{"formula": "an adlayer of C2H5 on Mo(110)", "case": "1.12 nm² cell", "xc": "rev-vdW-DF2", "Φ(θ = 0.9 nm⁻²) [eV]": 4.29, "mean Bader partial charge summed over each adsorbate, at 0.9 adsorbates per square nanometer [e]": -0.49, "Φ(θ = 1.8 nm⁻²) [eV]": 3.85, "mean Bader partial charge summed over each adsorbate, at 1.8 adsorbates per square nanometer [e]": -0.51, "Φ(θ = 2.7 nm⁻²) [eV]": 3.49, "mean Bader partial charge summed over each adsorbate, at 2.7 adsorbates per square nanometer [e]": -0.53}
{"formula": "the reaction Nb(Cp)* + H* → Nb* + CpH* on Si-terminated NbSi2(10-12)", "xc": "harmonic transition-state theory on RPBE//rev-vdW-DF2", "remark": "the surface itself rearranges; the saddle has no imaginary mode on a rigid slab; the saddle is only one stage's, and another may be higher; the barrier may be too low, as DFT didn't follow the whole path; DFT didn't follow the whole path", "log10(k_rev/s⁻¹) at 300 °C, per site at unit coverages": -1.4}
{"formula": "indium gallium zinc oxide", "sg": "No. 160", "case": "O vacancy, orientationally averaged, ordered configuration, Ga1In3-coordinated O site, defect charge +2, scattering by free carriers not included", "xc": "PBEsol (partly with r2SCAN force constants) + T-matrix and Boltzmann transport", "remark": "the same calculation in r2SCAN missed its lab check on dopants that give free carriers; the defect's scattering is probably a little low; the real, disordered material conducts heat much less well; a lower structure may have been missed; this charge state may not be the stable one", "lattice contribution to the thermal conductivity at 300 K with 1 × 10¹⁷ defects per cm³ [W m-1 K-1]": 23.2, "κ_ph (T = 300 K, n_def = 1 × 10¹⁸ cm⁻³) [W m-1 K-1]": 23.2, "κ_L at 300 K with 1 × 10¹⁹ defects/cm³ [W m-1 K-1]": 22.6, "lattice heat conductivity for 1 × 10²⁰ defects per cubic centimetre at 300 K [W m-1 K-1]": 19.5, "lattice thermal conductivity κ_L (300 K, 1e21 defects/cm³) [W m-1 K-1]": 12.2}
{"formula": "methyl-terminated amorphous SiO2 with residual OH (2.8 Si-CH3 and 1.4 OH per nm²), a model of SiOCH", "case": "H2 adsorbed on a full inhibitor layer of (dimethylamino)trimethylsilane (bound by SiMe3(NMe2) + H* → SiC3H9* + C2H7N; 0.7 per nm²), surface cell area 1.45 nm²", "xc": "transition-state theory on HSE06-D3(BJ)//r2SCAN+rVV10", "remark": "r2SCAN+rVV10 missed its lab check on layers' densities and losses; one patch of a glass that a learned potential made; the slab may have a lower form", "lg(k_des/s⁻¹), molecular desorption, T = 150 °C": 11.8, "lg(k_des/s⁻¹), molecular desorption, T = 250 °C": 11.7, "lg(k_des/s⁻¹), molecular desorption, T = 350 °C": 11.6, "lg(k_des/s⁻¹), molecular desorption, T = 450 °C": 11.6}